DFT results

At the DFT (PBEsol) level, Ta2NbN3 in Amm2 shows a lowest optical phonon at the zone centre (negative if imaginary) of 149.8 cm⁻¹.
According to DFT (PBEsol), scheelite-type CaMoO4 in I41/a (+1% biaxial strain in the (110) plane, other dimensions held) has a lowest optical phonon at the zone centre (negative if imaginary) of 104.1 cm⁻¹.
At the DFT (PBEsol) level, MgSc2CSn in P4/mmm shows a lowest optical phonon at the zone centre (negative if imaginary) of 141.8 cm⁻¹.
According to HSE06 hybrid DFT, Zn5S4Te in P3m1 (-3% uniaxial strain along [1-100]) has a lowest optical phonon at the zone centre (negative if imaginary) of 22.75 cm⁻¹.
At the BLYP level, Mg2YAs2 in P-3m1 shows a lowest optical phonon at the zone centre (negative if imaginary) of 114.3 cm⁻¹.
At the HSE06 hybrid DFT level, CoInSi in P21/m shows a lowest optical phonon at the zone centre (negative if imaginary) of 107.0 cm⁻¹.
According to DFT (PBEsol), ScCd3AlO6 in R3m (on the lattice of ScZn3AlO6) has a lowest optical phonon at the zone centre (negative if imaginary) of -96.07 cm⁻¹.
At the SOGGA level, Hg5SSeTe3 in R3m (+1% uniaxial strain along [0001]) shows a lowest optical phonon at the zone centre (negative if imaginary) of 15.37 cm⁻¹.
At the rVV10 level, Sn2PtS3Se3 in P3m1 (+1.2% uniaxial strain along [0001]) shows a lowest optical phonon at the zone centre (negative if imaginary) of 21.09 cm⁻¹.
At the HSE06 hybrid DFT level, HfV4W in F-43m shows a lowest optical phonon at the zone centre (negative if imaginary) of 131.8 cm⁻¹.
According to r2SCAN meta-GGA, K2YSbTe4 in P2/m has a lowest optical phonon at the zone centre (negative if imaginary) of 43.34 cm⁻¹, a mean electronic relative permittivity of 8.220 and a long-wavelength refractive index (mean over directions) of 2.867.
At the PET-MAD-S 1.6 (machine-learned potential) level, RbLiTa2O6 in Pmm2 shows a lowest optical phonon at the zone centre (negative if imaginary) of 73.63 cm⁻¹.
At the MACE-MPA-0 (machine-learned potential) level, K2SrMg2S4 in C2/m shows a lowest optical phonon at the zone centre (negative if imaginary) of 47.71 cm⁻¹.
At the r2SCAN meta-GGA level, Ra2YBiO6 in C2/m shows a lowest optical phonon at the zone centre (negative if imaginary) of 63.03 cm⁻¹, a mean electronic relative permittivity of 4.423 and a long-wavelength refractive index (mean over directions) of 2.103.
According to r2SCAN+D3(BJ), Ge4SF6 in R3 (at 1.5 GPa) has a lowest optical phonon at the zone centre (negative if imaginary) of 69.26 cm⁻¹.
According to r2SCAN meta-GGA, K2CaCdBiSb in I212121 has a lowest optical phonon at the zone centre (negative if imaginary) of 48.56 cm⁻¹.